Simulation summary

Crystal & Symmetry & System & Functional & Remark & Result \\
\hline
a-SiO$_{2}$ surface at a coverage of 4.1 OH/nm² & - & band of the antisymmetric deformation of CH3 bonded to O (6 modes per cell) at the reacting site after the step O-H* + Si(nPr)(OMe)3 → O-Si(OMe)3* + C3H8, 1.5 nm² cell & r²SCAN+rVV10 & such values missed their lab check in r2SCAN+rVV10; one small patch, and a learned potential made the glass; the product may have lower forms & intensity-weighted mean harmonic frequency 1489 cm^-1; vibrational wavenumber in the harmonic approximation with hydrogen exchanged for deuterium 1074 cm^-1 \\
Ag monomer on Mg(0001) & - & - & transition-state theory on RPBE with r²SCAN+rVV10's prefactor & the same calculation in r2SCAN+rVV10 missed its lab check on barriers; only a scale, as the barrier is under 3 kT & single-path hopping rate in the most favorable direction at 25 °C 3.4e+11 s⁻¹; single-path hopping rate in the most favorable direction at 100 °C 4.5e+11 s⁻¹; single-path hopping rate in the most favorable direction at 250 °C 6.1e+11 s⁻¹; single-path hopping rate in the most favorable direction at 400 °C 7.3e+11 s⁻¹ \\
interstitial carbon near the interface of nitridated SiO$_{2}$ on 4H-polytype SiC(11$\bar{2}$0) & - & 0.9 Å into the 4H-SiC from interface 2, bonded to 1 O at charge +2, bonded to 1 N + 3 Si at charge -2 & HSE06 & one site in one model; shallow levels aren't counted; includes a wider rearrangement of the stack; its depth differs with its charge & thermodynamically stable charge state with E$_{F}$ at the 4H-SiC valence band maximum 2 e; equilibrium charge state at E$_{F}$ = E$_{C}$ in 4H-SiC -2 e \\
CH3 adsorbed on Si-terminated IrSi(011) (axes b < a < c) precovered with 8.9 CH3 per nm² & - & 1.57 nm² cell & rev-vdW-DF2 & the layer has a lower arrangement that the search missed & minimum bond length from adsorbed-species carbon to surface iridium 2.15 Å; longest intra-adsorbate C-H bond length 1.10 Å \\
initially bare tetragonal SrTiO3(001), SrO-ended, after replacing 2.5 O per nm² by S & - & reaction O(surface) + H2S(g) → S(surface) + H2O(g), 1.21 nm² cell & HSE06//r²SCAN+rVV10 & not checked against measurements & avg. reaction energy, zero to current coverage -1.22 eV; coverage-averaged reaction energy, 0.8 nm⁻² → this coverage -1.10 eV \\
germanium monovacancy near the interface of GeO$_{2}$ with the (001) face of germanium & - & 0.1 Å into the amorphous GeO2 from interface 2, at a site bonded to 1 Ge + 3 O & HSE06 & one site in one model; one charge is only metastable; the defect moves or rebonds away from this site; includes a wider rearrangement of the stack; this method missed its lab check; includes rebonding & mass-weighted distortion ΔQ (0/-2) 34.7 amu^½ Å \\
reaction NH$_{3}$* + Br* → NH$_{2}$* + HBr* on Mo/Si-terminated tetragonal MoSi$_{2}$(110) & - & - & r²SCAN+rVV10//rev-vdW-DF2 & the same calculation in rev-vdW-DF2 missed its lab check & activation energy relative to the separately adsorbed reactants 1.68 eV \\
amorphous Ga-Zn oxide (Ga:Zn = 2:1) & - & Zn atom (neighbours O at 1.93, 1.97 and 2.05 Å; H at 1.63 Å; nearest metal Ga at 2.71 Å; 1.63 Å from the defect) at interstitial H (charge -1; as H on metal; nearest metals Zn at 1.6 Å, Ga at 1.9 Å, Ga at 2.9 Å, Ga at 2.9 Å and Ga at 3.0 Å) & HSE06 ΔSCF on r²SCAN geometries & not checked against measurements; a learned potential made the glass; usually not the lowest form at this charge; without the cell's charged background, about 0.2 eV higher per unit of positive charge & E$_{B}$(Zn 2p) − ⟨E$_{B}$(Zn 2p, defect-free film)⟩ -0.38 eV \\
(001)-oriented ferroelectric PbZr$_{0.5}$Ti$_{0.5}$O$_{3}$ film (P4mm) sandwiched between short-circuited rhodium-terminated RhAl(001) electrodes & - & 16 cation planes thick, ending in (Zr,Ti)O2 below and PbO above, ordered alloy, CsCl-type RhAl strained to fit the film, abrupt single-domain model & RPBE on r²SCAN+rVV10 geometries & not checked against measurements; the electrode is strained by up to 5.2% & ΔE (P$_{up}$ state minus P$_{down}$ state) -1.29 J m-2 \\
monoclinic hafnium oxide & - & complex formed by aluminum at the hafnium position and an interstitial lithium atom (Al$_{Hf}$–Li$_{i}$), charge +1, spin 1/2, about C1 symmetry, nucleus: O with 3 Hf at 2.05 to 2.12 Å, 4.93 Å from the atom with the most spin & DD-PBE0 on HSE06 geometries & - & isotropic part of the ¹⁷O hyperfine tensor -2.63 MHz; anisotropic part b of the ¹⁷O hyperfine interaction (A∥ = a$_{iso}$ + 2b) -2.45 MHz; N↑ − N↓ in the atom's Voronoi cell 0.013 electrons \\
unsupported 6-cation-layer Hf$_{0.5}$Zr$_{0.5}$O$_{2}$ ($\bar{1}$11) slab cleaved from the monoclinic P21/c phase & - & Hf and Zr in alternate planes, bare, doped with 2 Dy for Hf and 1 O vacancy per 44 Å² cell, dopants in the middle layers & one-shot HSE06 on r²SCAN+rVV10 orbitals and geometries & not checked against measurements; the k-mesh can miss a band edge; 4f levels left out & ionization energy (IE) on the side with the higher vacuum energy 7.60 eV; IP (surface with the lower vacuum level) 7.42 eV; E$_{EA}$ on the high-vacuum-level side of the film 2.77 eV; E$_{EA}$ on the low-vacuum-level side of the slab 2.59 eV; calculated bandgap (counting any surface states) 4.83 eV \\
reaction Zr(CH3)* + H* → Zr* + CH4* on Si-terminated ZrSi2(021) (axes c < a < b) & - & - & rev-vdW-DF2 & this method missed its lab check; only an estimate, as no saddle converged & activation energy relative to the separately adsorbed reactants 0.93 eV \\
cleavage of AlCl2I* into AlClI* + Cl* on a D0₂₃ ZrAl3(110) slab terminated by Al & - & - & optB88-vdW//rev-vdW-DF2 & this method puts whole depositions too far uphill & reaction energy at infinite separation of the adsorbed species -0.05 eV \\
reaction Al(Me-amd)I2* → Al(Me-amd)I* + I* on Al-terminated NiAl(100) & - & Me-amd: N,N'-dimethylacetamidinate & harmonic transition-state theory on r²SCAN+rVV10//rev-vdW-DF2 & the same calculation in rev-vdW-DF2 missed its lab check on barriers; close to its periodic image, so may depend on the cell's size; no saddle was found on the path & lg(k$_{rev}$/s⁻¹) at 300 °C, site-normalised, unit coverages 8.7; log10 of the reactive uptake coefficient per gas-surface collision at T = 300 °C 0.0 \\
β-Si$_{3}$N$_{4}$(0001) surface terminated with 6.0 NH$_{2}$ and 6.0 NH per nm² & - & band of the N-H stretch of weakly hydrogen-bonded NH bonded to two Si (one mode per cell) at the reacting site before the step N-H* + Ru(EtCp)(dmpd) → N-Ru(EtCp)* + Hdmpd (dmpd = 2,4-dimethylpentadienyl), 1.5 nm² cell & PBEsol & such values missed their lab check in r2SCAN+rVV10 & band position (harmonic approximation) 3162 cm^-1 \\
trimolybdenum silicide & Pm$\bar{3}$n & aluminum at the silicon position (Al$_{Si}$) & RPBE on r²SCAN geometries & not checked against measurements & Al impurity formation energy, referenced to bulk Al and bulk Si 0.24 eV \\